Calculated properties

Crystal; Case; Method; Remark; Result
hydrogen-passivated Si(100)-2×1 surface with one hydrogen atom on each dimer atom; etch step (*Si)2(*SiH)Si• + CCl4(g) → (*Si)2(*SiH)SiCl + CCl3(g) (the dangling bond taking Cl from CCl4), simulation box with 1.18 nm² in-plane area; r2SCAN+rVV10; not checked against measurements; "reactant adsorption energy (negative if bound) -0.36 eV; ΔE_rxn with reactants and products at infinite separation -1.45 eV; adsorbed product complex energy with respect to the isolated reactants -1.67 eV; energy required to desorb the volatile reaction product 0.21 eV"
otherwise bare AlN(10-10); "reaction Ga(C2H5)3(g) + NH2* → NH(Ga(C2H5)2)* + C2H6(g) (exchange with a surface group; the two bonds swap partners) at a surface Al atom, neighbouring N atom carrying H, lateral cell area 1.23 nm²"; RPBE//r2SCAN+rVV10; not checked against measurements; "adsorption energy before reaction (negative if bound) -0.56 eV; energy of the separated products relative to the separated reactants -0.41 eV; product-complex energy relative to the separated reactants (products adsorbed, not yet desorbed) -0.23 eV; E_des (product) -0.18 eV"
NH2/NH-terminated β-Si3N4(0001) (6.0 NH2 nm⁻², 6.0 NH nm⁻²); reaction N-H* + MnCp2 → N-Mn(C5H5)* + CpH (first ligand exchange), slab model with a 1.50 nm² lateral cell; HSE06-D3(BJ)//r2SCAN+rVV10; "not checked against measurements; a bond of the adsorbed molecule has already changed"; adsorption energy before reaction (negative if bound) -1.04 eV
clean amorphous Al2O3 surface; ligand transfer O* + COCl2 → O-COCl* + Cl*, which hands Cl to a top Al atom (originally bonded to 3 O), periodic surface cell, 1.11 nm² in area; RPBE//r2SCAN+rVV10; "not checked against measurements; one patch of a glass that a learned potential made"; "adsorption energy before reaction (negative if bound) -0.49 eV; minimum ΔE_rxn over the sites sampled (separated reactants → product) -2.02 eV"
α-cristobalite SiO2(101) with 4.9 OCH3 per nm²; etch step (*O)3Si(OCH3) + HF(g) → (*O)3SiF + CH3OH(g) (HF replacing OCH3), simulation box with 1.63 nm² in-plane area; HSE06-D3(BJ)//r2SCAN+rVV10 with a CCSD(T) cluster correction; not checked against measurements; "reactant adsorption energy (negative if bound) -0.43 eV; ΔE_rxn with reactants and products at infinite separation -0.25 eV; adsorbed product complex energy with respect to the isolated reactants -0.61 eV; energy required to desorb the volatile reaction product 0.36 eV"
H/Ge(111) at a coverage of one H on every top-layer Ge atom; "etch step (*Ge)GeF3 + HCl(g) → *GeH + GeClF3(g) (HCl breaking the last Ge-Ge back bond; once the site has reacted with 2 HF), simulation box with 1.25 nm² in-plane area"; RPBE//r2SCAN+rVV10; not checked against measurements; reactant adsorption energy (negative if bound) 0.01 eV
Ge(001)-(2×1):H surface, apart from the reacting sites; "reaction SiH2Cl2(g) → SiH2Cl* + Cl* (dissociative adsorption; SiH2Cl goes to the Ge atom and Cl to the Sn atom) at neighbouring atoms of two dimers in one row (bare Ge and bare Sn), slab model with a 2.56 nm² lateral cell"; RPBE//r2SCAN+rVV10; not checked against measurements; "adsorption energy before reaction (negative if bound) 0.38 eV; energy of reaction, from isolated reactants to product -0.65 eV"
bare InN(10-10); "reaction GeH4(g) → GeH3* + H* (dissociative adsorption; GeH3 goes to the In atom and H to the N atom) at two bonded surface atoms (bare In and bare N), slab model with a 1.61 nm² lateral cell"; rev-vdW-DF2//r2SCAN+rVV10; not checked against measurements; "adsorption energy before reaction (negative if bound) -0.34 eV; energy of reaction, from isolated reactants to product -2.37 eV"
pristine GaAs(110) surface with +1.5% strain applied in the surface plane; "reaction AsH3(g) → AsH2* + H* (dissociative adsorption; AsH2 goes to the Ga atom and H to the As atom) at two bonded surface atoms (bare Ga and bare As), slab model with a 1.39 nm² lateral cell"; rev-vdW-DF2//r2SCAN+rVV10; not checked against measurements; "adsorption energy before reaction (negative if bound) -0.51 eV; energy of reaction, from isolated reactants to product -0.61 eV"